Calculated properties

1. hydrogenated amorphous silicon carbide (SiC:H) with 42% H (modelled as Si40C44H60), reaction Si-C + HCl → Si-Cl + H-C of one molecule with one Si-C bond, at one 1.95 Å bond picked as typical, with the attacked Si bonded to 1 H and 3 C, and the leaving C to 4 Si at angles of 108°, 109° and 110° to the bond: transition-state theory on r²SCAN+rVV10 (remark: not checked against measurements; the glass is a bond-switching model; the highest of 2 saddles; a higher saddle may lie on the way; no tunnelling or back reaction) log₁₀ A (pre-exponential factor A in s⁻¹, with zero-point correction, 900 °C) 13.1
2. anatase TiO2:Ta (I41/amd) with Ta_Ti on 3.12% of Ti sites, 9.1×10²⁰ cm⁻³, periodic array of neutral dopants, at the undoped r2SCAN lattice, no spin-orbit coupling: LAK on r²SCAN geometries (remark: the same calculation in HSE06 missed its lab check) E_F − E_V 3.122 eV, conduction-electron optical mass m_opt 0.906 mₑ, unscreened plasma energy ħω_p 1.18 eV
3. Mo2C in Pbcn, ζ-Fe2N-type structure, axes a < c < b, in shear on (010) along [100], other stresses relaxed: r2SCAN true stress in shear at 1.4% strain 2.65 GPa, true stress in shear at 3.5% strain 6.56 GPa, true stress in shear at 7% strain 12.7 GPa, true stress in shear at 10.5% strain 18.0 GPa, true stress in shear at 14% strain 21.9 GPa
4. adsorbed RuCl2(CO)3 on the Al-terminated (100) surface of RuAl at a preadsorbed Al coverage of 14.9 atoms nm⁻², 1.07 nm² cell: r²SCAN+rVV10//rev-vdW-DF2 (remark: the same calculation in rev-vdW-DF2 missed its lab check on clean surfaces; it may split as it lands; the layer is metastable) adsorption energy E_ads (negative = bound) -5.03 eV
5. zinc-blende Si0.5Ge0.5, silver replacing silicon (AgSi), an ordered alloy, charge -1, spin 1, about C3v symmetry, nucleus: Si with 4 Ge at 2.37 to 2.41 Å, 3.9 Å from the atom with the most spin, mean of 3 alike: PBEsol on HSE06 geometries (remark: the ground state is unsure) ∫(ρ↑ − ρ↓) dV over the atom's Voronoi cell 0.016 electrons
6. scission of surface-bound Mo(PF3)6 into surface-bound Mo(PF3)5 and PF3 on Mo(110) predosed with O to 6.8 atoms/nm², 1.75 nm² cell: rev-vdW-DF2 (remark: this method missed its lab check on clean surfaces' barriers; the clean surface's cell may differ in width; the clean surface's value is doubtful) change in apparent activation energy relative to the clean surface, both measured from the gas phase 0.26 eV
7. Si(100)-(2×1) with the dangling bond of every dimer atom saturated by one F, O atom (in CO2; bonded to C, and to Si of the surface) of reacted CO2 (inserted into a surface Si-Si bond), coverage 0.85 per nm²: PBEsol ΔSCF on r²SCAN+rVV10 geometries (remark: other products may be lower) O 1s BE (vs. E_vac of the adsorbate-free surface, one-point calibration to experiment) 538.38 eV
8. AlSc in Pm-3m, #221, bound He–vacancy pair, with the vacancy on the Al site,, He next to 8 Sc and 6 Al: r²SCAN+rVV10 on rescaled r²SCAN geometries (remark: not checked against measurements) vacancy trapping energy of interstitial helium neglecting zero-point energy (positive when trapping is favorable) 1.41 eV, trapping energy of interstitial helium at the vacancy (positive if trapping is favourable, including r2SCAN zero-point energy) 1.47 eV
9. α-cristobalite SiO2(101) surface with 4.9 single silanol groups per nm², band of the bend of CH bonded to two C and Hf (the 2nd highest in wavenumber of 5 such; 2 modes per cell) at the reacting site after the step O-Hf(C5H5)2Cl* + H2O → O-Hf(C5H5)2(OH)* + HCl (earlier: HfCp2Cl2 binds at O-H and loses Cl as HCl), 1.6 nm² cell: PBEsol (remark: such values missed their lab check in r2SCAN+rVV10; another conformer than in r2SCAN+rVV10; the product may have lower forms) mean harmonic wavenumber weighted by IR intensity 1236 1/cm
10. C in place of O in the a-ZrO2 stack between TiN(001) electrodes, with an added 5.2 O/nm², 1.0 Å from the electrode's outer plane at interface 1, at a site bonded to 1 Ti + 2 Zr, 8.6×10¹³ per cm²: LAK (remark: one site in one model; the defect moves or rebonds away from this site; includes another atom's leaving its site; includes a wider rearrangement of the stack; not checked against measurements) energy to form the defect with electrons exchanged at the electrode Fermi level and atoms with graphite and free O2 molecules 6.54 eV
11. gas-phase silylation Ir(Me-amd)(CO)2 + Si2H6 → Ir(SiH3)(CO)2 + SiH3N(C(CH3)(NCH3))(CH3), Me-amd: N,N'-dimethylacetamidinate: ωB97M-V//ωB97X-D3(BJ) (remark: not checked against measurements) enthalpy of the singlet transition state for step 2 of 2 relative to the separated reactants at 298 K 0.7 kJ/mol
12. amorphous In-Ga oxide (In:Ga = 3:1), In atom (bonded to 7 O; to 6 O without the defect; 2.42 Å from the defect) at interstitial H (charge -1; as a hydroxyl; nearest metals In at 2.4 Å, Ga at 2.6 Å, In at 2.6 Å, In at 2.7 Å and In at 2.8 Å): HSE06 on r²SCAN geometries (remark: such values missed their lab check, which had only other elements; a learned potential made the glass; it may ionize in a larger cell; metals trap two of the electrons, and in HSE06 such forms are almost never as stable as charge +1) indium-115 quadrupolar coupling C_Q 107 MHz
13. amorphous In-Ga-Zn oxide (In:Ga:Zn = 2:1:2), Ga atom (bonded to 4 O; 3.88 Å from the defect) at interstitial H (charge +1; as a hydroxyl; nearest metals Zn at 2.5 Å, In at 2.7 Å, Zn at 2.7 Å, In at 2.8 Å and In at 3.5 Å): LAK on r²SCAN geometries (remark: such values missed their lab check; a learned potential made the glass; includes a lasting rearrangement of the glass) C_Q(⁷¹Ga) -12.0 MHz
14. zinc-blende gallium arsenide in F-43m, #216, defect pair of the hydrogen interstitial and magnesium replacing gallium (H(i)–Mg(Ga)), charge -1, spin 1/2, about Cs symmetry, nucleus: Ga with 4 As at 2.41 to 2.47 Å, 4.86 Å from the atom with the most spin: DD-PBE0 on HSE06 geometries (remark: this charge is never the stable one; not fully relaxed; the isotropic part lacks core polarization) Fermi contact term for ⁶⁹Ga 210 MHz, axial hyperfine coupling constant b of ⁶⁹Ga (with A∥ = a + 2b) 4.71 MHz
15. baddeleyite (zirconia), defect pair of tantalum replacing zirconium and lanthanum replacing zirconium (TaZr–LaZr), charge -1, spin 1/2, about C1 symmetry, nucleus: La with 7 O at 2.27 to 2.46 Å, part of the defect, 3.38 Å from the atom with the most spin: HSE06 (remark: hardly checked against measurements for such a metal; the isotropic part lacks core polarization) ¹³⁹La A-tensor principal component (smallest in magnitude) -0.03 MHz, intermediate-magnitude principal value of the ¹³⁹La hyperfine tensor 0.38 MHz, largest-magnitude principal value of the ¹³⁹La hyperfine tensor 1.93 MHz
16. aluminum arsenide in F-43m, #216, substitutional Mg on the Al site at the Al-core 30° Shockley partial, Burgers vector 1/6⟨112⟩, line along ⟨110⟩, glide plane (111), core structure: glide set, with its core atoms paired along the line, one defect per 16.1 Å of line: HSE06 on r²SCAN geometries (remark: the same calculation in r2SCAN missed its lab check in Si; includes the potential of a charged line, which depends on the cell) binding energy to the dislocation (positive = attractive) for a mid-gap Fermi level, charge state +1 at the core and -1 in the bulk 0.67 eV, defect–dislocation interaction energy at defect charge q = -1, with attraction counted as positive 0.16 eV